r2SCAN meta-GGA gives rhombohedral Zr$_{2}$PSe$_{2}$ [R$\bar{3}$m, rhombohedral] a net magnetic moment μ of 0.0 μB/atom. r2SCAN meta-GGA predicts that triclinic Zr$_{15}$NbO$_{32}$ [P1, triclinic] has a theoretical VBM–CBM gap of 0.6 eV. r2SCAN meta-GGA gives orthorhombic TbFeSi$_{2}$ [Cmcm, orthorhombic] a shear modulus of 68 GPa and a Young's modulus of 171 GPa. r2SCAN meta-GGA predicts that a (210)-oriented surface of B2 FeCo [Pm$\bar{3}$m, cubic] has a surface energy per unit area of 2.9 J m⁻². band alignment in G0W0 (on r2SCAN's bands) gives a (010)-oriented surface of orthorhombic PbBiO$_{2}$Cl [Cmcm, orthorhombic] an E$_{vac}$ − E$_{VBM}$ at the G0W0 level of 7.55 eV and a G0W0 electron affinity of the most stable surface of 4.14 eV. HSE06 hybrid DFT predicts that orthorhombic Cs$_{2}$SnP$_{2}$ [Ibam, orthorhombic] has a net magnetic moment μ of 0.0 μB/atom. r2SCAN+rVV10 predicts that the (10-14) surface of ZnSiBiSb [R3m] has a surface energy per unit area of 0.4 J m⁻². BEEF-vdW, on RPBE's structures gives a (110)-oriented surface of monoclinic Au$_{2}$CdIn [Pm, monoclinic] (remark: relaxed again into space group Amm2, with a volume 8% larger than its try's) a ΔE_COOH* (BEEF-vdW) of -0.05 eV, a COOH adsorption energy minus HCOO adsorption energy using the BEEF-vdW functional of 0.89 eV and a ΔE_HCOO* (BEEF-vdW) of -0.94 eV.